DFT (PBEsol) predicts that a neutral missing palladium atom in monoclinic GaPdY2 in #11 (32-atom cell, μi = μi(pure element)) has a formation energy of 2.43 eV.
DFT (r2SCAN) predicts that monoclinic Ba2HfO8Zr2 in #12 has a bulk modulus of 110 GPa.
DFT (r2SCAN) predicts that the (100) surface of NaLaTiO4 in P4/nmm (5.6 Å film) has an ionization potential of 4.63 eV.
DFT (PBEsol) gives a substitutional hafnium impurity at the samarium site in rhombohedral CRh3Sm in #166 (substituted fraction x = 1/7) a substitution energy of -1.21 eV.
hybrid DFT (HSE06) predicts that W substituting for Hf in AlB2-type HfB2 in P6/mmm (1 in 8) has a substitution energy of 2.93 eV.
hybrid DFT (HSE06) predicts that a substitutional sulfur impurity at the phosphorus site in trigonal La3P2Rh9 in #164 (substituted fraction x = 1/4) has a density of states within about 0.4 eV of the Fermi level of 0.440 states/eV per atom.
DFT-LDA gives a neutral missing manganese atom in triclinic Cr2MnSe4 in #2 (28-atom cell, μi = μi(pure element)) (remark: doubtful: it includes the strain energy of another functional's geometry) a formation energy of 0.68 eV.
hybrid DFT (HSE06) predicts that a neutral missing magnesium atom (10-fold site) in hexagonal AuBi2Mg6 in #189 (calculated in a cell of 27 atoms) has a density of states within about 0.4 eV of the Fermi level of 0.309 states/eV per atom.
hybrid DFT (HSE06) gives triclinic La3O7Ta in #2 a lattice constant a of 6.656 Å, a lattice constant b of 6.731 Å and a lattice constant c of 7.848 Å.
SG4 predicts that the (100) surface of Hf2Zr3C5 in C2/m (19.0 Å film) (remark: doubtful: it includes the strain energy of another functional's geometry) has a surface energy of 3.99 J/m2.
hybrid DFT (HSE06) gives the (10-10) surface of hexagonal Al3In2PdY3 in #189 (film thickness 12.3 Å) a computed band gap of 0.00 eV.
hybrid DFT (HSE06) predicts that the (100) surface of tetragonal Cd2SeTe2Zn in #119 (film thickness 8.8 Å) has a mean distance to the nearest neighbour of 2.626 Å, a distance between the film's outermost nuclei of 7.118 Å and a shortest distance between two atoms of 2.597 Å.
DFT (PBEsol) predicts that orthorhombic La2OS2 in #36 (remark: without LO-TO splitting) has a highest zone-center phonon of 387 cm-1.
r²SCAN+SOC predicts that Zr substituting for Nb in Nb3Rh in Pm-3n (1 in 24) (remark: doubtful: it includes the strain energy of another functional's geometry) has a substitution energy of -0.03 eV.
PBEsol+D3(BJ) gives the (110) surface of LaSO in Cmce (10.7 Å film) an electron affinity of 1.69 eV.
DFT (r2SCAN) predicts that cubic Co7Ge6Ti4 in #229 has a density of states within about 0.4 eV of the Fermi level of 0.738 states/eV per atom.
PET-OMat-S (machine-learned potential) gives tetragonal MnNi2W in #139 a lowest optical phonon at the zone centre (negative if imaginary) of 166.8 cm⁻¹.
N12 gives cubic NiTi2 in #227 (remark: doubtful: it includes the strain energy of another functional's geometry) a formation energy of -0.24 eV/atom. Experiment gives it a formation enthalpy of -20 kcal/mol, or -0.289 eV/atom (298 K).
GAM predicts that a neutral interstitial helium atom in monoclinic Mg2SrZn9 in #12 (calculated in a cell of 36 atoms) has a density of states within about 0.4 eV of the Fermi level of 0.285 states/eV per atom.
hybrid DFT (HSE06) predicts that a substitutional arsenic impurity at the antimony site in cubic KO3Sb in #227 (substituted fraction x = 1/8) has a computed widest gap near the Fermi level of 2.738 eV and a computed gap between filled and empty levels of 2.738 eV.
hybrid DFT (HSE06) predicts that trigonal Ge2Hf in #153 has a density of states within about 0.4 eV of the Fermi level of 0.293 states/eV per atom.
DFT (PBEsol) gives ScBiTe in P4/nmm a volume of 26.4 Å³/atom.
DFT (r2SCAN) predicts that the (010) surface of monoclinic CaF6Mn in #12 (film thickness 14.3 Å) has an electron affinity of 6.08 eV.
SCAN gives monoclinic ordered Al0.5Ga0.5P0.5Sb0.5 in #6 (remark: doubtful: it includes the strain energy of another functional's geometry) an energy of mixing from Ga2PSb and Al2PSb in the Pmn21 structure of 2.399 meV/atom.